Computed values

[HSE06] amorphous InGaZnO4 with one O atom replaced by N, EF at the conduction band edge, referenced to half the total energies of N2 and O2 (remark: a learned potential made the glass; not checked against measurements, and a related check on crystals missed; a single hole may be bound too weakly): standard deviation of the formation energy over sites, charge state 0 = 0.21 eV